Calculations on monoclinic TlHfS2Cl (space group P2_1/m, no. 11) (+3% uniaxial deformation along [010]) with r2SCAN meta-GGA yield a lowest optical phonon at the zone centre (negative if imaginary) of 26.18 cm⁻¹, a mean electronic relative permittivity of 5.804 and a long-wavelength refractive index (mean over directions) of 2.409.